scheelite-type AgReO4 / r2SCAN+rVV10 / εs 8.1
KTaWO6 (space group Ima2) / r2SCAN+rVV10 / calculated density 5.94 g/cm^3 / formation energy with respect to competing phases 8 meV per atom / E_coh 6.57 eV per atom
TlSe (space group R-3m) / r2SCAN+rVV10 / magnetic moment per atom 0.00 μ_B/atom
LiGa2Al2 (space group I4/mmm) / r2SCAN / calculated density 4.15 g/cm^3 / formation energy with respect to competing phases 66 meV per atom / E_coh 2.99 eV per atom / DOS at the Fermi level 0.33 per eV per atom
Cs3PdC2 (space group P6322) / r2SCAN / ΔHf 0.01 eV per atom
LiGaSiTe4 (space group I-4) / HSE06 / calculated bandgap 2.30 eV
Li2Cd3PbBi4 (space group P4/mmm) / r2SCAN, from the optical spectrum / ħω_p (Drude) 7.25 eV
CaLa3Sb2 (space group I4mm) / PBEsol / electron-phonon-coupling-weighted log-average phonon energy 8.3 meV / clean-limit London penetration depth 87 nm / coherence length ξ of the defect-free superconductor 158 nm / superconducting gap variation over the Fermi surface 86 % / electron–phonon coupling constant times mean square phonon energy 56 meV² / μ₀H_c(0 K) 19 mT
LaRuSi3 (space group I4mm) / PBEsol, quasi-harmonic to first order / orientationally averaged linear TEC α at T = 300 K (GGA-PBEsol) 8.5 10⁻⁶/K / average αL (PBEsol, 300–1000 K) 9.3 10⁻⁶/K / PBEsol Grüneisen parameter γ at 300 K 1.49
CsZnInF6 (space group Imma) / r2SCAN / electronic dielectric constant 2.20 / minimum optical phonon frequency at q = 0 21 cm^-1 / maximum zone-center phonon frequency with LO-TO splitting 539 cm^-1
K2S3 (space group Cmc21) / r2SCAN+rVV10 with independent particles and HSE06's gap / ε∞ (IPA) 4.05 / spread of the absorption onset energy E_onset between polarisations 0.40 eV / maximum theoretical power conversion efficiency (PCE) of a solar absorber layer 500 nm thick 11.2 % / optical absorption coefficient α at 589 nm 0.00 per μm
TlSr2SbO6 (space group R3) / HSE06 / ΔHf -1.91 eV per atom